Computed values

At the DFT-r2SCAN level, Nb2MnRu [P4/mmm, tetragonal] shows a second-order elastic constant C11 of 390 GPa, a second-order elastic constant C12 of 164 GPa, a second-order elastic constant C13 of 174 GPa, a second-order elastic constant C33 of 385 GPa, a second-order elastic constant C44 of 73.5 GPa and a second-order elastic constant C66 of 77.4 GPa.
According to r²SCAN+rVV10, Cs2PuI4Cl2 [C2/m, monoclinic] has an absolute local spin moment on Pu including SOC of 3.80 μ_B.
At the DFT-r2SCAN level, CdSeO3 [P21/c, monoclinic] shows an average electron effective mass of 1.20 m_0.
According to DFT-r2SCAN, La2Pd3Cu2 [Cmcm] has a ρλ along the worst axis of 32.0 ×10⁻¹⁶ Ω m².
At the DFT-HSE06 level, CsLiPb2Cl6 [P1, triclinic] shows a calculated Eg^dir of 3.93 eV, a calculated Eg^SOC of 2.79 eV and a calculated min. direct gap (incl. SOC) of 2.85 eV.
At the r²SCAN+rVV10 level, Tl4TiS4 [P21/c, monoclinic] shows a dNN(Ti–S) of 2.25 Å and a dNN(Tl–S) of 2.95 Å.
At the r²SCAN+rVV10 level, BaAgBiS3 [P21/m, monoclinic] shows an energy offset between the first and second valence bands of 0.19 eV.
At the r²SCAN+rVV10 level, CsCeNiS3 [Cmcm, orthorhombic] shows a dNN(Ni–S) of 2.28 Å, a dNN(Ce–S) of 2.71 Å and a dNN(Cs–S) of 3.53 Å.